Computed values

Within GGA-PBEsol, intermetallic Mn2Pd3 (I4/mmm, #139) (remark: not the ground state) is found to have a lowest Γ-point phonon frequency excluding acoustic modes (imaginary reported as negative) of 112.8 cm^-1.

Within MACE-MPA-0 (machine-learned potential), CuAsTe3 (Cmc21, #36) is found to have a lowest Γ-point phonon frequency excluding acoustic modes (imaginary reported as negative) of 12.45 cm^-1.

Within PET-OMat-S (machine-learned potential), intermetallic Mg4RhNi (P4/mmm, #123) is found to have a lowest Γ-point phonon frequency excluding acoustic modes (imaginary reported as negative) of 70.74 cm^-1.

sodium lithium telluride (NaLiTe) (P4/nmm, #129) was studied in GGA-PBEsol, where its lowest Γ-point phonon frequency excluding acoustic modes (imaginary reported as negative) equals 69.50 cm^-1.